Calculated properties

DFT (r2SCAN) gives SnMgSi2O6 [C2/c, No. 15] a density of 4.193 g/cm³, a mean distance to the nearest neighbour of 1.734 Å, a lattice constant a of 9.966 Å, a lattice constant b of 9.084 Å, a lattice constant c of 5.369 Å and a β of the conventional cell of 105.9 °.

DFT (r2SCAN) predicts that rhombohedral LaGaO3 [R-3c, No. 167] has a density of 7.229 g/cm³, a mean distance to the nearest neighbour of 2.066 Å, a lattice constant a of 5.531 Å, a lattice constant c of 13.35 Å and a mean distance from La to its 3 nearest neighbours of 2.428 Å. In the lab, it shows a = 5.543, c = 13.437 Å (trigonal). In the lab, LaGaO3 (perovskite, Pnma) shows a density of 7.208 g/cm³ (from unit-cell volume).

DFT (r2SCAN) predicts that beta-quartz GeO2 [P6222] has a density of 3.527 g/cm³, a mean distance to the nearest neighbour of 1.731 Å, a lattice constant a of 5.373 Å, a lattice constant c of 5.910 Å and a mean distance from Ge to its 4 nearest neighbours of 1.731 Å. In experiments on GeO2 (phase not stated), the density is 4.28 g/cm³.

DFT-PBEsol gives beta-MoO3 [P21/c] a density of 4.487 g/cm³, a lattice constant a of 5.286 Å, a lattice constant b of 5.192 Å, a lattice constant c of 7.767 Å, a β of the conventional cell of 91.37 ° and a mean distance from Mo to its 6 nearest neighbours of 1.935 Å. Measurements on MoO3 (orthorhombic, Pnma) find a density of 4.692 g/cm³.

DFT (r2SCAN) gives Sn2SiGe7 [Cm, No. 8] a density of 5.186 g/cm³, a mean distance to the nearest neighbour of 2.476 Å, a lattice constant a of 13.67 Å, a lattice constant b of 4.119 Å, a lattice constant c of 10.10 Å and a β of the conventional cell of 119.4 °.

PBE+D3(BJ) gives Sb2InGaSe4Te2 [Cm] a density of 6.300 g/cm³, a mean distance to the nearest neighbour of 2.797 Å, a lattice constant a of 18.93 Å, a lattice constant b of 4.013 Å, a lattice constant c of 6.984 Å and a β of the conventional cell of 96.88 °.

DFT-PBE gives MgCdZn2SeTe3 [Pm] a density of 4.938 g/cm³, a mean distance to the nearest neighbour of 2.642 Å, a lattice constant a of 6.288 Å, a lattice constant b of 4.407 Å, a lattice constant c of 8.851 Å and a β of the conventional cell of 90.08 °.

DFT-PBEsol gives L12 Au3Pt [Pm-3m, No. 221] a density of 19.81 g/cm³, a mean distance to the nearest neighbour of 2.856 Å, a lattice constant a of 4.039 Å, a mean distance from Pt to its 12 nearest neighbours of 2.856 Å and a mean distance from Au to its 12 nearest neighbours of 2.856 Å.

DFT-PBEsol predicts that GaSc3N4 [Pm-3m, No. 221] has a density of 5.001 g/cm³, a mean distance to the nearest neighbour of 2.212 Å, a lattice constant a of 4.423 Å, a mean distance from Sc to its 6 nearest neighbours of 2.212 Å and a mean distance from Ga to its 6 nearest neighbours of 2.212 Å.

r²SCAN+D3(BJ) gives Ga3InTe2SeS [Cm, No. 8] a density of 5.106 g/cm³, a mean distance to the nearest neighbour of 2.505 Å, a lattice constant a of 16.88 Å, a lattice constant b of 3.936 Å, a lattice constant c of 6.822 Å and a β of the conventional cell of 97.97 °.

DFT-PBE gives YCuZn2 [Fm-3m] a density of 6.747 g/cm³, a mean distance to the nearest neighbour of 2.829 Å, a lattice constant a of 6.533 Å, a mean distance from Y to its 8 nearest neighbours of 2.829 Å and a mean distance from Cu to its 8 nearest neighbours of 2.829 Å.

DFT-PBEsol predicts that SnSiGe2O8 [Immm] has a density of 5.974 g/cm³, a mean distance to the nearest neighbour of 1.849 Å, a lattice constant a of 5.841 Å, a lattice constant b of 6.258 Å, a lattice constant c of 6.389 Å and a mean distance from Sn to its 6 nearest neighbours of 2.018 Å.